Task: estimate the AM05 result for BaZnSi [P63/mmc] (+2.4% biaxial strain in the (10-10) plane, other dimensions held).
Answer: calculated band gap Eg 0.00 eV

Task: estimate the HSE result for FeSeO [P21/c] (-1.2% biaxial strain in the (100) plane).
Answer: calculated band gap Eg 3.00 eV

Task: estimate the LDA result for Au₅Si [No. 12].
Answer: electronic density of states near the Fermi level (within about 0.2 eV) 0.290 states/eV per atom

Task: estimate the GGA-PBEsol result for Ca₂HfZrSb₄ [No. 10].
Answer: calculated band gap Eg 0.00 eV

Task: estimate the GGA-PBEsol result for CrTaN₂ [No. 8].
Answer: electronic density of states near the Fermi level (within about 0.4 eV) 0.300 states/eV per atom and maximum local spin moment 2.254 μ_B

Q: What does r²SCAN give for CuIn₄ScO₈ [No. 216]?
A: The volume is 13.2 Å^3/atom.

Task: estimate the r²SCAN result for ZrCrSi₄C₆ [No. 25] (-1% uniaxial strain along [001]).
Answer: volume 11.4 Å^3/atom

Q: What does r²SCAN give for La3SnN2 [I4/mmm] (at 3 GPa)?
A: The volume is 23.8 Å^3/atom.

Task: estimate the PET-OMat-S (machine-learned potential) result for Nb6CoRh [Pm-3].
Answer: heat of formation -0.16 eV atom⁻¹

Q: What does rev-vdW-DF2 give for TiZrPtS6 [P3m1]?
A: The volume is 20.0 Å^3/atom.

Q: What does SCAN give for Fe₅Ge [No. 164] (remark: doubtful)?
A: The heat of formation is -0.13 eV atom⁻¹.

Q: What does GGA-PBEsol give for HfCrN [No. 129]?
A: The heat of formation is -1.20 eV atom⁻¹.

Q: What does r²SCAN give for Sc4FeSeS2 [P2/m]?
A: The average nearest-neighbor distance at the 6-coordinate Fe site is 2.551 Å.

Q: What does WC give for ordered Sn₀.₁Ge₀.₁Si₀.₈ [No. 44]?
A: The volume is 21.9 Å^3/atom.

Task: estimate the PBEsol+SOC result for ytterbium(II) iodide (YbI₂) [No. 62] (remark: 4f levels left out).
Answer: calculated direct band gap 2.978 eV

Q: What does r2SCAN+D3(BJ) give for SbTeSe₄ [No. 15] (+1.5% biaxial strain in the (001) plane)?
A: The cell parameter a is 13.63 Å, the unit-cell edge length b is 7.891 Å, the lattice constant c is 12.38 Å, the ρ_calc is 5.738 g/cm^3, the average nearest-neighbor distance ⟨dNN⟩ is 2.799 Å and the shortest Te–neighbor distance in the first coordination shell is 2.798 Å.